We ran r2SCAN meta-GGA on a (010)-oriented surface of iron chromium sulfide (space group C2/m, #12) (7.8 Å film) (remark: doubtful: the cell isn't fully relaxed) and found that its density of states within about 0.2 eV of the Fermi level is 0.226 states/eV per atom, its spin polarisation near the Fermi level is 69.01 % and its largest spin moment on one atom is 3.197 μB.
We ran rev-vdW-DF2 on a Bi-on-Si substitution (site 2 of 2) in ScSi2NbO8 (space group I-4, #82) (1 in 4) (remark: doubtful: the moment doesn't fit the electron count, so bands are partly filled on this k-mesh) and found that its net spin moment of the cell is 0.587 μB and its largest spin moment on one atom is 0.101 μB.
When a W-on-vanadium substitution in intermetallic Sc3VRu4 (space group R-3m, #166) (1 in 4) is calculated with DFT (PBEsol), the substitution energy is 0.0 eV.
When a Ta-on-W substitution in intermetallic WRh6Sn (space group P4/mmm, #123) (1 in 4) is calculated with DFT (PBEsol), the density of states within about 0.4 eV of the Fermi level is 0.711 states/eV per atom.